Crystal  System  Functional  Result
cubic AlF₃  -2% (001) biaxial strain  LDA  strain energy 12.46 meV per atom; mean in-plane stress σ∥ (positive = tensile) -8.426 GPa
wurtzite GaBi  external pressure of 2 GPa  WC  DOS within ~0.2 eV of EF 0.057 states/eV per atom